Calculated properties

Calculations on KPuO₂(CO₃) (P6₃/mmc) with DFT-r2SCAN yield a cv at 298 K of 0.373 J/g·K. Calculations on valence-band holes in Sr₃La₄O₉ (Cc) with HSE06 with spin–orbit coupling yield a Seebeck coefficient α for a doping density of 1e+18/cm³ at room temperature of 706 uV/K, a Seebeck coefficient α for a doping density of 1e+19/cm³ at room temperature of 508 uV/K, a Seebeck coefficient α for a doping density of 1e+20/cm³ at room temperature of 310 uV/K and a Seebeck coefficient α for a doping density of 1e+21/cm³ at room temperature of 115 uV/K. Calculations on conduction-band electrons in strontium ye'elimite (Sr₄Al₆O₁₂(SO₄)) (I-43m) with r2SCAN with spin–orbit coupling yield a Seebeck coefficient α for a doping density of 1e+18/cm³ at 900 K of -549 uV/K, a Seebeck coefficient α for a doping density of 1e+19/cm³ at 900 K of -352 uV/K and a Seebeck coefficient α for a doping density of 1e+20/cm³ at 900 K of -167 uV/K. Calculations on double perovskite Cs₂NaSmCl₆ with r2SCAN and r2SCAN+rVV10 (remark: has imaginary modes) yield an electronic dielectric constant of 2.69, a phonon contribution to the static permittivity of 5.49, a refractive index of 1.64, an optical anisotropy Δn of 0.000, a sub-bandgap reflectance of 0.059 and an electronic part of the polarisability (αel) of 26.7 Å³ per formula unit.